DFT results

Crystal  System  Functional  Remark  Log10 of the equilibrium fractional coverage by the intact molecule, ignoring reactions (250 °C)
bare Ru(0001)  (1-ethyl-1,4-cyclohexadiene)(ethylbenzene)ruthenium adsorbed on a full inhibitor layer of trimethoxy(propyl)silane (bound by Si(nPr)(OMe)3 → SiC6H15O3* + ½ H2; 1.9 per nm²), 1.57 nm² cell, gas at 10 Pa  transition-state theory on r2SCAN+rVV10  not checked against measurements; with estimated vibrations  -7.8
methylated a-SiO2 representing SiOCH, with surface densities of 2.8 nm⁻² for Si-CH3 and 1.4 nm⁻² for OH  SnCl4 adsorbed, 1.45 nm² surface unit cell, gas-phase pressure of 10 Pa  transition-state theory on rev-vdW-DF2//r2SCAN+rVV10  not checked against measurements; one patch of a glass that a learned potential made; the slab may have a lower form  -9.5